First-principles data

Task: estimate the DD-PBE0 on HSE06 geometries result for the (Ge<sub>Al</sub> + H<sub>i</sub>) complex in 2H-AlN (charge +1, spin 1/2, about Cs symmetry, nucleus: Al with 4 N at 1.87 to 1.92 Å, 4.04 Å from the atom with the most spin, mean of 2 alike) (remark: this charge is never the stable one; the isotropic part lacks core polarization).
Answer: isotropic component of the aluminum-27 hyperfine interaction 16.9 MHz and axial part b of the aluminum-27 hyperfine interaction (A∥ = A<sub>iso</sub> + 2b) 1.92 MHz

Task: estimate the hybrid DFT (HSE06) result for the (V<sub>Al</sub> + V<sub>O</sub>) complex in theta-Al<sub>2</sub>O<sub>3</sub> (No. 12) (charge -2, spin 1/2, on the Al site with 4 O at a mean 1.77 Å and the O site with 3 Al at a mean 1.83 Å, about Cs symmetry, nucleus: Al with 6 O at 1.81 to 2.08 Å, part of the defect, 7.56 Å from the atom with the most spin) (remark: the isotropic part lacks core polarization).
Answer: isotropic component of the aluminum-27 hyperfine interaction 0.36 MHz and axial part b of the aluminum-27 hyperfine interaction (A∥ = A<sub>iso</sub> + 2b) 0.05 MHz